Computed values

CH₂N* → CH₂* + N* on Al/Cu-terminated η2-CuAl(001) (axes b < c < a) | harmonic transition-state theory on RPBE//rev-vdW-DF2 (remark: a structure isn't fully relaxed) | log₁₀ of the forward rate constant k_f (s⁻¹) at 200 °C -7.4 | log₁₀ of the forward rate constant k_f (s⁻¹) at 300 °C -3.8 | log₁₀ of the forward rate constant k_f (s⁻¹) at 400 °C -1.2